Computed values

surface-bound CH3N(CH3)CH2CHNCH3 on aluminum-terminated NiAl(100) by rev-vdW-DF2 → adsorption-induced change in zero-point energy 0.08 eV, total net Bader charge summed over the adsorbate atoms -1.72 e, ΔΦ upon adsorption (1 adsorbate per 1.0 nm²) -1.20 eV, largest harmonic frequency of the adsorbed species 3033 cm-1
AlHCl2 adsorbed on Al-terminated Ni2Al3(10-11) by rev-vdW-DF2 → adsorption-induced change in zero-point energy 0.01 eV, total net Bader charge summed over the adsorbate atoms -1.28 e, ΔΦ upon adsorption (1 adsorbate per 1.21 nm²) 0.51 eV, largest harmonic frequency of the adsorbed species 1860 cm-1